Au4InSb2 (#2) was studied in r2SCAN, where its formation energy equals -0.03 eV per atom.